First-principles data

With r²SCAN, we obtain for Na2FeHfS4 (I-4) a total magnetic moment per atom of 0.00 μB/atom.
Calculations on U₂Rh₃Si (R-3m) with PBE yield a maximum on-site magnetic moment of 1.33 Bohr magnetons, a μ_0M_s of 0.37 T, a magnitude of the spin polarisation P at the Fermi energy of 33 % and a ferromagnetic stabilization energy relative to the lowest competing magnetic order of 16 meV per magnetic atom.
Calculations on Fe₂SbO₆ (P4₂/mnm) with r2SCAN+U yield a maximum on-site magnetic moment of 3.83 Bohr magnetons, a μ_0M_s of 0.00 T and a ferromagnetic stabilization energy relative to the lowest competing magnetic order of -16 meV per magnetic atom.
Calculations on IrBS3 (C2/c) with r²SCAN yield a cell volume per atom of 15.1 Å^3/atom.
Calculations on CsGaS₂ (C2) with r²SCAN yield an E_form of -1.20 eV/atom.
With r²SCAN, we obtain for MgPd₂Al (Fm-3m) (no spin) a cell volume per atom of 14.8 Å^3/atom.
With r2SCAN+U, we obtain for VO₂(R) a maximum on-site magnetic moment of 0.85 Bohr magnetons, a μ_0M_s of 0.40 T and a ferromagnetic stabilization energy relative to the lowest competing magnetic order of 6.2 meV per magnetic atom.
With r²SCAN, we obtain for SrAgGe (P-6m2) a crystal density of 5.95 g/cm3, a cohesive energy per atom of 3.32 eV/atom and a DOS(E_F) of 0.40 per eV per atom.